DFT (r2SCAN) predicts that TiNbO4 (I-4m2) (+1.6% uniaxial strain along [110]) has an atomic volume of 12.4 Å³/atom.
DFT-PBE gives TiNi3GeSi3 (#6) an atomic volume of 13.6 Å³/atom.
MACE-MPA-0 (machine-learned potential) predicts that KLaZr2O6 (#121) ((100) biaxial strain, ε = +4.5%) has an elastic strain energy of 42.96 meV/atom and an average of the two in-plane principal stresses (tension taken as positive) of 9.845 GPa.
DFT-PBE predicts that YSc2In3N6 (Cm) (-2.4% biaxial strain in the (001) plane) has a theoretical lowest direct bandgap of 1.557 eV.
PBE0 gives MgPbSSe (R3m) a theoretical E_gap of 1.89 eV.
DFT-PBE gives ScBi2AlO6 (#146) a theoretical E_gap of 1.86 eV.
DFT-PBE gives wurtzite SiGe (P63mc) an enthalpy of formation of 0.04 eV/atom.
r2SCAN+D4 gives BiSbS2 (#156) (ε_biax = +3.6% in the (0001) plane, all other strains zero) a theoretical E_gap of 0.00 eV.